{"formula": "α-cristobalite SiO2(101) with 4.9 single silanols per nm²", "case": "band of the Si-O stretch of OH bonded to Si (mixed with the motion of the slab's own bonds; the higher in wavenumber of 2 such; 2 modes per cell) at the reacting site after the step O-H* + Mo(NtBu)2(NMe2)2 → O-Mo(NtBu)2(NMe2)* + HNMe2, 1.6 nm² cell", "xc": "r2SCAN+rVV10", "remark": "such values missed their lab check in r2SCAN+rVV10; the product may have lower forms", "lowest harmonic frequency in the band [1/cm]": 952, "maximum harmonic wavenumber among the band's modes [1/cm]": 963}